SOGGA11 gives a neutral vacancy on the Mo sublattice in nickel molybdenum oxide Ni2Mo3O8 (space group P63mc, hexagonal) (26-atom host supercell, chemical potentials taken from the elemental phases) (remark: doubtful: it includes the strain energy of another functional's geometry) a formation energy E_f of 3.36 eV.

hybrid DFT (HSE06) predicts that the (11-20) face of lanthanum copper indium oxide LaCu2InO4 (space group P-3m1, trigonal) (d_slab = 5.4 Å) has an E_vac − E_VBM of 4.81 eV.

TM predicts that a neutral vacancy on the P sublattice (site 1 of 2) in In2NP (space group P3m1, trigonal) (32-atom host supercell, chemical potentials taken from the elemental phases) (remark: doubtful: it includes the strain energy of another functional's geometry) has a formation energy E_f of 1.01 eV.

N12 gives intermetallic ThBi (space group Imma, orthorhombic) a density of electronic states g(E) within roughly 0.4 eV on either side of the Fermi level of 1.144 states/eV per atom.